We ran PBEsol on selenium-site iodine (I_{Se}) (3-fold site) in CuBSe2 in C2/m, no. 12 (site fraction 1/16) and found that its substitution energy is 0.2 eV.
When Ta5Nb3N12 in Pm is calculated with PET-OMAD-S (machine-learned potential), the volume is 10 Å³ per atom.
We ran r2SCAN on iron-site germanium (Ge_{Fe}) in Heusler FeCo2Ga (site fraction 1/8) and found that its lattice constant a is 5.678 Å, its mean distance from the doped site to its 8 nearest neighbours is 2.454 Å and its change in volume per atom is 0.374 %.
We ran PBE0@PBE on a (100)-oriented surface of Sr2HfSnO6 in I4/m, no. 87 (5.7-Å-thick slab) and found that its electron affinity is 1.7 eV.
When the (0001) surface of Ir in P63/mmc (11.1 Å film) is calculated with r2SCAN, the surface energy is 2.6 J/m².
When a neutral magnesium interstitial (Mg_{i}) in Mg5Zn2In in Fmmm, no. 69 (32-atom supercell) is calculated with r2SCAN, the density of states within about 0.4 eV of the Fermi level is 0.361 states/eV per atom.
We ran r2SCAN+SOC on Au2Ag3In2 in C2/m, no. 12 and found that its density of states within about 0.4 eV of the Fermi level is 0.264 states/eV per atom.
We ran PBEsol on TaRhP in P31m, no. 157 (remark: doubtful: the average over energy may be far from the value at the Fermi level itself, and can even change the other way) and found that its density of states within about 0.4 eV of the Fermi level is 0.532 states/eV per atom.
When a (11-20)-oriented surface of BaNiF6 in R-3m, no. 166 (3.7-Å-thick slab) is calculated with HISS+SOC, the ionization potential is 11.2 eV.
When V substituting for Mn in MnRhCoGa in F-43m (1 in 8) is calculated with PBEsol, the density of states within about 0.4 eV of the Fermi level is 0.502 states/eV per atom, the spin polarisation near the Fermi level is 61.28 %, the net spin moment of the cell is 30.36 μB and the largest spin moment on one atom is 3.166 μB.
When the (010) surface of Ti3Cu2Al4 in C2/m (4.2 Å film) is calculated with HSE06, the work function is 4.5 eV.
We ran HSEsol on a (001)-oriented surface of Ruddlesden-Popper Sr2TiO4 in I4/mmm, no. 139 (18.8-Å-thick slab) and found that its ionization potential is 5.1 eV.
We ran MACE-MPA-0 (machine-learned potential) on Sr3CoRh2Ir3Ge6 in F222, no. 22 and found that its volume is 19 Å³ per atom.
When indium-site aluminum (Al_{In}) (site 1 of 5) in In5GaAs4Sb2 in Pmm2, no. 25 (site fraction 1/10) is calculated with N12 (remark: doubtful: it includes the strain energy of another functional's geometry), the substitution energy is -0.2 eV.
When MgScIrNi in F-43m is calculated with r2SCAN, the density of states within about 0.4 eV of the Fermi level is 0.406 states/eV per atom.
We ran PBEsol on ordered Mg0.5Zn0.375Cd0.125Te in C2, no. 5 and found that its volume is 31 Å³ per atom.
When a neutral germanium vacancy defect (Vac_{Ge}) (8-fold site) in CaZn4Ge3 in P4/mmm, no. 123 (32-atom supercell) is calculated with HSEsol (remark: doubtful), the density of states within about 0.4 eV of the Fermi level is 0.207 states/eV per atom.
When a two-dimensional (2D) nanosheet of TiS2 is calculated with HSE06, the electron affinity is 5.5 eV.
When a (110)-oriented surface of CrRuIrGa in F-43m, no. 216 (4.2-Å-thick slab) is calculated with BEEF-vdW (remark: not the ground state; doubtful), the work function is 4.9 eV.
Experimentally, BaIrO3 (9R, C2/m) has an optical gap of 0.15 eV (single crystal, approximate, gap opening below the 180 K magnetic transition). We ran TASK on BaIrO3 in P6_3mc, no. 186 and found that its calculated band gap is 0.0 eV.
We ran r2SCAN on a neutral silver vacancy defect (Vac_{Ag}) in Zr5AgSn3 in P6_3/mcm, no. 193 (36-atom supercell) and found that its density of states within about 0.4 eV of the Fermi level is 0.686 states/eV per atom.
When ordered Ba0.75Ca0.25Te in P2/c, no. 13 is calculated with r2SCAN, the energy of formation is -2.0 eV per atom.
When Li substituting for Cu in Ti2TaCu6 in P6/mmm (16.7% Li) is calculated with PBEsol, the density of states within about 0.4 eV of the Fermi level is 0.599 states/eV per atom.
We ran PET-OMat-S (machine-learned potential) on platinum-site iron (Fe_{Pt}) (next to 5 Se and 1 Te) in ordered TiPtSe3.5Te0.5 in Pm, no. 6 (site fraction 1/4) (remark: doubtful: it includes the strain energy of another functional's geometry) and found that its substitution energy is 0.6 eV.